Computed values

compound	space group	method	remark	net magnetic moment μ [μB per atom]
monoclinic RbTl$_2$BS$_3$	P2$_1$, No. 4	r2SCAN+rVV10	-	0.00
Na4Ti3OsO12	Pc	DFT (PBEsol)	-	0.00
rhombohedral cadmium orthotellurate (Cd$_3$TeO$_6$)	R3, No. 146	hybrid DFT (HSE06)	-	0.00
monoclinic Rb$_2$MgGeBr$_6$	P2$_1$/c, No. 14	r2SCAN+rVV10	-	0.00
YbPt2	Fd-3m	r2SCAN+D4	-	0.00
hexagonal magnesium boron nitride (Mg$_3$BN$_3$)	P6$_3$/mmc, No. 194	r2SCAN+rVV10	-	0.00
monoclinic sodium tellurate (Na$_2$TeO$_4$)	C2/m, No. 12	DFT (r2SCAN)	-	0.00
LiTaRu2	Fm-3m	DFT (r2SCAN)	-	0.00
triclinic lanthanum osmium hydride LaOsH$_6$	P-1, No. 2	DFT (r2SCAN)	-	0.00
hexagonal yttrium platinum arsenide YPtAs	P6$_3$/mmc, No. 194	r2SCAN+D4	-	0.00
Yb3AlC	Pm-3m	DFT (r2SCAN)	the magnetic order is undecided	0.45
trigonal Ta$_2$B$_3$Se	P-3m1, No. 164	vdW-DF3-opt2	-	0.00
tetragonal CsVTeO$_6$	P4$_1$, No. 76	DFT (r2SCAN)	-	0.00
monoclinic BeCN$_2$	Cc, No. 9	r2SCAN+rVV10	-	0.00
tetragonal Zn$_2$Si$_3$P$_4$	I4$_1$/amd, No. 141	DFT (r2SCAN)	-	0.00
cubic silver niobium sulfide Ag$_3$NbS$_4$	P-43m, No. 215	DFT (r2SCAN)	-	0.00
hexagonal intermetallic Au$_2$TlPb	P-6m2, No. 187	DFT (PBEsol)	-	0.00
monoclinic Hg$_2$SeO$_2$F$_2$	P2/c, No. 13	r2SCAN+D4	-	0.00
orthorhombic potassium tin oxide K$_2$SnO$_2$	Pbcn, No. 60	r2SCAN+rVV10	-	0.00
monoclinic SrCdSi$_2$O$_6$	C2/c, No. 15	DFT (r2SCAN)	-	0.00
AcP	Fm-3m	r2SCAN+rVV10	-	0.00
hexagonal scandium silver germanide ScAgGe	P6$_3$mc, No. 186	BEEF-vdW	-	0.00
Li2PdSe2	Cmc21	r2SCAN+rVV10	-	0.00
orthorhombic cesium cadmium germanide Cs$_2$CdGe$_4$	Imm2, No. 44	r2SCAN+rVV10	-	0.00